Simulation summary

Task: estimate the PBE+D3 result for Cd6S2SeTe3 in Cm, No. 8 (remark: doubtful: it includes the strain energy of another functional's geometry).
Answer: formation energy -0.5 eV per atom

Q: What does PBE give for B2 CoAl (+1% isotropic strain within the (110) plane)?
A: The volume is 12 Å³ per atom.

Q: What does PBEsol give for PbNb2O6 in R3, No. 146 (+0.5% isotropic strain within the (0001) plane)?
A: The strain normal to the (0001) plane is -0.066 %.

Q: What does PET-OMat-S (machine-learned potential) give for PrFeS3 in Pm-3m, No. 221 (remark: without LO-TO splitting)?
A: The highest zone-center phonon is 344 cm⁻¹.

Q: What does PET-MAD-S 1.6 (machine-learned potential) give for Na4SnO4 in P-1 (-4.5% uniaxial strain along [001])?
A: The energy relative to the unstrained cell is 4.921 meV/atom and the uniaxial stress, positive in tension is -2.287 GPa.

Q: What does PBE give for FeNiB2 in Pmn2_1, No. 31 (+2.4% isotropic strain within the (001) plane)?
A: The strain normal to the (001) plane is -1.819 %.

Task: estimate the PBEsol result for SnSi2O6 in C2, No. 5 (+2.4% isotropic strain within the (100) plane).
Answer: energy relative to the unstrained cell 2.128 meV/atom and mean in-plane stress, positive in tension 1.239 GPa

Task: estimate the PBE result for HfWO4 in Pc, No. 7.
Answer: volume 12 Å³ per atom

Q: What does PET-OMat-S (machine-learned potential) give for Ba2TiRuO6 in P4/mmm, No. 123 (-1% isotropic strain within the (001) plane)?
A: The energy relative to the unstrained cell is 2.507 meV/atom and the mean in-plane stress, positive in tension is -3.143 GPa.

Q: What does SevenNet-0 (machine-learned potential) give for GeInSbSe4 in I-4m2, No. 119 (remark: without LO-TO splitting)?
A: The highest zone-center phonon is 135 cm⁻¹.

Task: estimate the PET-MAD-S 1.6 (machine-learned potential) result for Sr2NbSnO6 in P4/mmm, No. 123 (at 2 gigapascals).
Answer: volume 13 Å³ per atom

Task: estimate the PET-OMAD-S (machine-learned potential) result for TaNbCN in P4/mmm.
Answer: volume 11 Å³ per atom